* Pb2SSe (P4/nmm), (110) surface plane, 12.3-Å-thick slab: HSE03 conduction band minimum below the vacuum level 3.0 eV